Simulation summary

[HSE06] SnSi4C in Imm2: lowest q = 0 optical phonon frequency ν_opt (minus sign if imaginary) = 76.54 1/cm
[SG4] titanium iridium cobalt germanide (TiIrCoGe) in I-4m2, uniaxial strain ∥ [001]: -1%: lowest q = 0 optical phonon frequency ν_opt (minus sign if imaginary) = 120.4 1/cm
[r2SCAN+D3(BJ)] SiP in P-3m1: lowest q = 0 optical phonon frequency ν_opt (minus sign if imaginary) = 115.4 1/cm, mean κ_lat (T = 300 K) = 80.87 W/(m·K), κph(300 K) perpendicular to the c axis = 118.7 W/(m·K), c-axis κ_lat at room temperature = 5.257 W/(m·K), lattice thermal conductivity (κxx + κyy + κzz)/3 at room temperature with one isotope per element = 83.05 W/(m·K)
[r²SCAN] Co3Cu in P4/mmm: lowest q = 0 optical phonon frequency ν_opt (minus sign if imaginary) = 146.8 1/cm
[PBEsol] SrLiBi in P-6m2: lowest q = 0 optical phonon frequency ν_opt (minus sign if imaginary) = 74.48 1/cm
[HSE06+D3] Li2HfCl6 in P-31m, on the lattice of Li2HfBr6: lowest q = 0 optical phonon frequency ν_opt (minus sign if imaginary) = 53.85 1/cm
[MACE-MPA-0 (machine-learned potential)] Cu3Ir4Ge2 in P-3m1: lowest q = 0 optical phonon frequency ν_opt (minus sign if imaginary) = 68.74 1/cm
[r²SCAN] Pb3Sn2S2Se3 in R3m: lowest q = 0 optical phonon frequency ν_opt (minus sign if imaginary) = -35.36 1/cm
[r²SCAN] ruthenium germanide (RuGe2) in C2/m, at 20 gigapascals: lowest q = 0 optical phonon frequency ν_opt (minus sign if imaginary) = 145.4 1/cm
[PBEsol] Sr2Sb2O2S3 in C2/m, (001) in-plane biaxial strain of +2.4%, no out-of-plane cell relaxation: lowest q = 0 optical phonon frequency ν_opt (minus sign if imaginary) = -69.10 1/cm
[PET-OMat-S (machine-learned potential)] Ba2MgAgAu4Zn4 in C2/m: lowest q = 0 optical phonon frequency ν_opt (minus sign if imaginary) = 37.97 1/cm
[PBEsol] TiSiC2 in Cm: lowest q = 0 optical phonon frequency ν_opt (minus sign if imaginary) = 142.6 1/cm
[HSE06] Pd2AuZn3 intermetallic in P4/mmm, +1.5% equibiaxial strain in (001): lowest q = 0 optical phonon frequency ν_opt (minus sign if imaginary) = 63.43 1/cm
[PET-OMAD-S (machine-learned potential)] Cu2Ga3 intermetallic in P-3m1: lowest q = 0 optical phonon frequency ν_opt (minus sign if imaginary) = 76.18 1/cm
[MACE-MPA-0 (machine-learned potential)] SrAgBi intermetallic in I4_1md, at 2 gigapascals: lowest q = 0 optical phonon frequency ν_opt (minus sign if imaginary) = 32.62 1/cm
[r2SCAN+rVV10] Pb2ZnO2I2 in C2/m: lowest q = 0 optical phonon frequency ν_opt (minus sign if imaginary) = 52.16 1/cm
[PBEsol] magnesium yttrium scandium nitride (MgY2ScN) in P4/mmm: lowest q = 0 optical phonon frequency ν_opt (minus sign if imaginary) = 116.2 1/cm
[LDA] Rb2O in P42/mnm: lowest q = 0 optical phonon frequency ν_opt (minus sign if imaginary) = -35.22 1/cm
[PBEsol] Sc3GaN in Pm-3m: lowest q = 0 optical phonon frequency ν_opt (minus sign if imaginary) = 149.9 1/cm, electron-phonon coupling strength λ = 0.176, electron MFP at room temperature = 10.03 nm
[PET-OMat-S (machine-learned potential)] tantalum chromium carbide (TaCrC) in P3m1, +0.75% equibiaxial strain in (11-20): lowest q = 0 optical phonon frequency ν_opt (minus sign if imaginary) = 163.1 1/cm
[PET-MAD-S 1.6 (machine-learned potential)] Pt3AuZn4 in P4/mmm: lowest q = 0 optical phonon frequency ν_opt (minus sign if imaginary) = 39.94 1/cm
[HSE06] ordered Mg0.2Zn0.8S0.6Te0.4 in Imm2, with the lattice vectors of CdZn4S3Te2: lowest q = 0 optical phonon frequency ν_opt (minus sign if imaginary) = 43.18 1/cm
[SevenNet-l3i5 (machine-learned potential)] RhPt2Al4 intermetallic in R-3m: lowest q = 0 optical phonon frequency ν_opt (minus sign if imaginary) = 68.33 1/cm
[PBEsol] MnCu4In in F-43m, +1% uniaxial strain along [110]: lowest q = 0 optical phonon frequency ν_opt (minus sign if imaginary) = 77.14 1/cm
[PET-MAD-S 1.6 (machine-learned potential)] strontium yttrium copper selenide (SrYCuSe3) in Cmcm: lowest q = 0 optical phonon frequency ν_opt (minus sign if imaginary) = 47.83 1/cm
[PBEsol] ordered In0.5Ga1.5NAs in R3m: lowest q = 0 optical phonon frequency ν_opt (minus sign if imaginary) = 28.71 1/cm
[r²SCAN] cesium titanium chloride (Cs2TiCl6) in P-3m1: lowest q = 0 optical phonon frequency ν_opt (minus sign if imaginary) = 44.00 1/cm, mean electronic dielectric constant ε∞ = 3.173, static refractive index n(0) averaged over directions = 1.781, Δn (ne − no) = -0.017
[HISS] delafossite CuInO2 in R-3m: lowest q = 0 optical phonon frequency ν_opt (minus sign if imaginary) = 128.6 1/cm
[HSE06] SiGe in P3m1, at 1.5 GPa: lowest q = 0 optical phonon frequency ν_opt (minus sign if imaginary) = 61.55 1/cm
[HSE06] cinnabar-type HgTe, +1% equibiaxial strain in (11-20): lowest q = 0 optical phonon frequency ν_opt (minus sign if imaginary) = 16.20 1/cm
[r²SCAN] Pb3SnSe4 in P4/mmm: lowest q = 0 optical phonon frequency ν_opt (minus sign if imaginary) = -64.79 1/cm
[PET-OMAD-S (machine-learned potential)] Ag2MgGeS2Se2 in Fmm2: lowest q = 0 optical phonon frequency ν_opt (minus sign if imaginary) = 31.19 1/cm